First-principles data

compound  symmetry  functional  result
Sr<sub>2</sub>Au<sub>4</sub>GaAl<sub>3</sub>  P-4m2  DFT (r2SCAN)  unscreened plasma frequency 4.96 eV; RMS Fermi velocity 6.91 ×10⁵ m/s; electrical resistivity times electron MFP 14.2 ×10⁻¹⁶ Ω m²; lowest plasma frequency ω<sub>p</sub> 3.05 eV; maximum Drude plasma frequency 5.67 eV; figure of merit ρλ along the optimal transport axis 10.9 ×10⁻¹⁶ Ω m²
La<sub>2</sub>Ir<sub>7</sub>  R-3m  DFT (r2SCAN)  unscreened plasma frequency 2.94 eV; RMS Fermi velocity 2.63 ×10⁵ m/s; electrical resistivity times electron MFP 16.2 ×10⁻¹⁶ Ω m²; lowest plasma frequency ω<sub>p</sub> 2.46 eV; maximum Drude plasma frequency 3.16 eV; figure of merit ρλ along the optimal transport axis 14.3 ×10⁻¹⁶ Ω m²
La<sub>6</sub>Rh<sub>2</sub>C  P2<sub>1</sub>/c  DFT (r2SCAN)  unscreened plasma frequency 1.68 eV; RMS Fermi velocity 1.68 ×10⁵ m/s; electrical resistivity times electron MFP 31.4 ×10⁻¹⁶ Ω m²; lowest plasma frequency ω<sub>p</sub> 1.59 eV; maximum Drude plasma frequency 1.78 eV; figure of merit ρλ along the optimal transport axis 28.9 ×10⁻¹⁶ Ω m²
Li7Mg  Fm-3m  DFT (r2SCAN)  unscreened plasma frequency 6.22 eV; RMS Fermi velocity 8.01 ×10⁵ m/s; electrical resistivity times electron MFP 11.3 ×10⁻¹⁶ Ω m²
V<sub>2</sub>Mn  I4/mmm  DFT (r2SCAN)  unscreened plasma frequency 5.01 eV; RMS Fermi velocity 4.95 ×10⁵ m/s; electrical resistivity times electron MFP 10.1 ×10⁻¹⁶ Ω m²; lowest plasma frequency ω<sub>p</sub> 3.91 eV; maximum Drude plasma frequency 5.48 eV; figure of merit ρλ along the optimal transport axis 8.36 ×10⁻¹⁶ Ω m²
Sc<sub>4</sub>MgAu<sub>5</sub>  P4/mmm  DFT (r2SCAN)  unscreened plasma frequency 5.22 eV; RMS Fermi velocity 5.98 ×10⁵ m/s; electrical resistivity times electron MFP 11.6 ×10⁻¹⁶ Ω m²; lowest plasma frequency ω<sub>p</sub> 4.82 eV; maximum Drude plasma frequency 5.41 eV; figure of merit ρλ along the optimal transport axis 10.6 ×10⁻¹⁶ Ω m²
LaNi<sub>5</sub>H<sub>7</sub>  P6<sub>3</sub>mc  DFT (r2SCAN)  unscreened plasma frequency 2.07 eV; RMS Fermi velocity 2.10 ×10⁵ m/s; electrical resistivity times electron MFP 25.3 ×10⁻¹⁶ Ω m²; lowest plasma frequency ω<sub>p</sub> 1.71 eV; maximum Drude plasma frequency 2.22 eV; figure of merit ρλ along the optimal transport axis 22.3 ×10⁻¹⁶ Ω m²
hexagonal Bi<sub>2</sub>Ge<sub>2</sub>Te<sub>5</sub>  -  r2SCAN+rVV10  unscreened plasma frequency 0.67 eV; RMS Fermi velocity 3.10 ×10⁵ m/s; electrical resistivity times electron MFP 363 ×10⁻¹⁶ Ω m²; lowest plasma frequency ω<sub>p</sub> 0.54 eV; maximum Drude plasma frequency 0.73 eV; figure of merit ρλ along the optimal transport axis 318 ×10⁻¹⁶ Ω m²
ScTaRu  I4/mmm  DFT (r2SCAN)  unscreened plasma frequency 2.84 eV; RMS Fermi velocity 2.82 ×10⁵ m/s; electrical resistivity times electron MFP 21.0 ×10⁻¹⁶ Ω m²; lowest plasma frequency ω<sub>p</sub> 1.59 eV; maximum Drude plasma frequency 3.29 eV; figure of merit ρλ along the optimal transport axis 16.3 ×10⁻¹⁶ Ω m²
Ca<sub>2</sub>IrBiN  P4/mmm  DFT (r2SCAN)  unscreened plasma frequency 5.47 eV; RMS Fermi velocity 7.19 ×10⁵ m/s; electrical resistivity times electron MFP 12.8 ×10⁻¹⁶ Ω m²; lowest plasma frequency ω<sub>p</sub> 3.61 eV; maximum Drude plasma frequency 7.99 eV; figure of merit ρλ along the optimal transport axis 6.13 ×10⁻¹⁶ Ω m²
Rb<sub>2</sub>CuCrS<sub>4</sub>  Fddd  r2SCAN+rVV10  unscreened plasma frequency 0.99 eV; RMS Fermi velocity 1.35 ×10⁵ m/s; electrical resistivity times electron MFP 78.7 ×10⁻¹⁶ Ω m²; lowest plasma frequency ω<sub>p</sub> 0.31 eV; maximum Drude plasma frequency 1.50 eV; figure of merit ρλ along the optimal transport axis 38.1 ×10⁻¹⁶ Ω m²
ZnGa<sub>4</sub>Al  C2/c  DFT (r2SCAN)  unscreened plasma frequency 8.98 eV; RMS Fermi velocity 12.3 ×10⁵ m/s; electrical resistivity times electron MFP 7.92 ×10⁻¹⁶ Ω m²; lowest plasma frequency ω<sub>p</sub> 8.31 eV; maximum Drude plasma frequency 9.45 eV; figure of merit ρλ along the optimal transport axis 7.12 ×10⁻¹⁶ Ω m²